Calculated properties

Q: What does r²SCAN+rVV10 give for the band of the Hf-N stretch of N bonded to two C and Hf (mixed with the skeletal bend at N bonded to two C and Hf; one mode per cell) at the reacting site after the step O-H* + O-Hf(C5H5)(NMe2)2* → (O)2Hf(C5H5)(NMe2)* + HNMe2 (earlier: HfCp(NMe2)3 binds at O-H and loses NMe2 as HNMe2) on amorphous SiO2 with 4.1 OH per nm² (1.5 nm² cell) (remark: one small patch, and a learned potential made the glass; the product may have lower forms; less sure, as it couples to atoms that were held)?
A: The fraction of the band's vibrational character from the assigned motion is 40 %.

Task: estimate the r²SCAN+rVV10 result for the band of the rock of NH2 bonded to Al (mixed with the wag of NH2 bonded to Al; rock of NH3 bonded to Al; the highest in wavenumber of 3 such; 5 modes per cell) on AlN(0001) with NH3 on one quarter of the topmost Al atoms and NH2 on all the others (1.0 nm² surface cell) (remark: the slab has an unscreened polarization field).
Answer: fraction of the band's vibrational character from the assigned motion 43 %

Task: estimate the r²SCAN+rVV10 result for the band of the rock of CH3 bonded to C (mixed with the rock of CH2 bonded to two C; rock of CH2 bonded to C and Si; the 3rd highest in wavenumber of 3 such; one mode per cell) at the reacting site after the step Si-H* + Si(nPr)Cl3 → Si-Si(nPr)Cl2* + HCl on Si(100)-(2×1):H with one H bonded to each Si of every dimer (1.2 nm² surface cell) (remark: the product may have lower forms).
Answer: fraction of the band's vibrational character from the assigned motion 31 %

Task: estimate the r²SCAN+rVV10 result for the band of the antisymmetric Si-N stretch of NH bonded to two Si (mixed with the bend of NH bonded to two Si; one mode per cell) at the reacting site after the step N-H* + MoCl5 → N-MoCl4* + HCl on β-Si3N4(0001) with 6.0 NH2 and 6.0 NH per nm² (1.5 nm² cell) (remark: the product may have lower forms; less sure, as it couples to atoms that were held).
Answer: fraction of the band's vibrational character from the assigned motion 57 %

Q: What does r²SCAN+rVV10 give for the band of the bend of OH bonded to two Hf (mixed with the skeletal bend at OH bonded to two Hf; symmetric Hf-O stretch of OH bonded to two Hf; the 5th highest in wavenumber of 5 such; 2 modes per cell) at the reacting site after the step O-H* + HfBr4 → O-HfBr3* + HBr on hydroxylated m-HfO2(-111) with 2.3 terminal and 2.3 bridging OH groups per nm² (1.3 nm² surface cell) (remark: the product may have lower forms; less sure, as it couples to atoms that were held)?
A: The fraction of the band's vibrational character from the assigned motion is 40 %.

Task: estimate the r²SCAN+rVV10 result for the band of the bend of OH bonded to two Al (the 4th highest in wavenumber of 4 such; one mode per cell) at the reacting site after the step O-H* + MoOCl4 → O-MoOCl3* + HCl on hydroxylated α-Al2O3(0001) slab bearing 15.3 bridging OH per square nanometer of surface (1.4 nm² surface cell) (remark: the product may have lower forms; less sure, as it couples to atoms that were held).
Answer: fraction of the band's vibrational character from the assigned motion 77 %